First-principles data

formula, symmetry, method, result
monoclinic OsAmSr2O6, "P21/c, monoclinic", r2SCAN, magnetic moment 0.3 μ_B/atom
GdOs2Si2, I4/mmm, r2SCAN, average volume per atom 17 Å3/atom
Ba2BiCmO6, P21/c, r2SCAN, absolute value of eQV_zz/h at the bismuth nucleus 12.8 MHz; highest zero-field quadrupole resonance frequency of the Bi nuclei 1.96 MHz
trigonal VBaSbO6, "P-31c, trigonal", r2SCAN, conduction-band effective mass 1.30 m_0